Calculated properties

At the r2SCAN level, an In atom (neighbours O at 2.13, 2.13, 2.15, 2.16, 2.23 and 2.27 Å; nearest metal Zn at 3.07 Å; 3.29 Å from the defect) at an O vacancy holding one H (charge 0; as H on metal; the missing O was bonded to 1 Ga and 3 Zn; nearest metals Ga at 1.8 Å, Zn at 2.0 Å, Zn at 2.0 Å, Zn at 2.6 Å and In at 3.3 Å) in amorphous phase of In-Ga-Zn-O with 1:3:6 cation stoichiometry (remark: not checked against measurements; a learned potential made the glass; this method's Ga and In couplings were 30 to 70% too small in two measured radicals; the isotropic part lacks core polarization; this form is never the stable one in HSE06) shows an isotropic ¹¹⁵In hyperfine coupling of 50.0 MHz, a principal ¹¹⁵In hyperfine value (smallest in size) of 48.1 MHz, a principal ¹¹⁵In hyperfine value (middle in size) of 48.2 MHz and a principal ¹¹⁵In hyperfine value (largest in size) of 53.8 MHz.
At the r2SCAN-D4//ωB97X-D3(BJ) level, the gas-phase ion-pair formation e⁻ + AlCl2(NMe2) → AlCl2⁻ + NMe2⁺ + e⁻ (remark: not checked against measurements; a ground state's spin is unsure; the ion is taken intact, though it has a lower isomer) shows a thermochemical threshold energy at 0 K of 10.21 eV.
At the r2SCAN+rVV10 level, NH2 adsorbed on α-cristobalite SiO2(101) with 4.9 single silanols per nm² (coverage 0.61 per nm², intact) shows a shortest hydrogen bond (O-H···N, from the surface's H to the acceptor) of 1.70 Å and a largest change in N-H bond length on adsorption of -0.004 Å.
According to HSE06, a Si vacancy near the interface of SiO2 on Si(001) under 1.5% biaxial tension (2.1 Å into the Si from interface 1, Si coordination 4) (remark: one site in one model) has a net spin moment (charge state -1) of 1 μB, a shortest distance across the vacancy, Si-Si (charge state -1) of 2.50 Å and a largest Hirshfeld spin of one atom, on Si (charge state -1) of 0.57 μB.
According to RPBE//rev-vdW-DF2, NH3 adsorbed on Mo(110) precovered with 10.7 O per nm² (1.12 nm² cell) (remark: the same calculation in rev-vdW-DF2 missed its lab check on clean surfaces; the layer has a lower arrangement that the search missed) has an adsorption energy (negative if bound) of -0.83 eV and a change in adsorption energy from the clean surface (positive if weaker) of -0.17 eV.
At the harmonic transition-state theory on rev-vdW-DF2 level, the reaction SiHI3* → SiHI2* + I* on Co/Si-terminated CoSi(100) (remark: this method missed its lab check on barriers; an adsorbate has partly split; the barrier may be too low, as DFT didn't follow the whole path; it probably has a faster way to split) shows a log10 of the forward rate constant in s⁻¹ (200 °C) of 9.7, a log10 of the forward rate constant in s⁻¹ (300 °C) of 10.2 and a log10 of the forward rate constant in s⁻¹ (400 °C) of 10.5.
At the HSE06 on r2SCAN geometries level, an O atom (bonded to 1 In, 1 Ga and 1 Zn; 2.79 Å from the defect) at an O vacancy holding one H (charge +1; as H on metal; the missing O was bonded to 1 In, 1 Ga and 2 Zn; nearest metals Zn at 1.7 Å, Zn at 1.8 Å, Ga at 2.1 Å, In at 3.0 Å and Zn at 3.2 Å) in non-crystalline InGaZnO<sub>4</sub> formed by cooling at 3 kelvin per picosecond (remark: such values missed their lab check; a learned potential made the glass; includes a lasting rearrangement of the glass; the sign means little, as η is near 1) shows a quadrupole coupling C_Q of ¹⁷O of 5.64 MHz.
According to PBEsol on r2SCAN+rVV10 geometries, the 6-cation-layer free-standing (10-10) slab of hexagonal wurtzite AlN (P63mc) ((2×1) surface cell of 31 Å², 2 HCl adsorbed per side) (remark: not checked against measurements) has a surface energy (mean of both faces, relative to the crystal and free HCl at 0 K) of -0.76 J/m2, an energy relative to the bulk wurtzite (P63mc) phase and free HCl at 0 K of -121.2 meV per cation and an energy change from the bare film (per HCl taken up, negative if favorable) of -2.992 eV.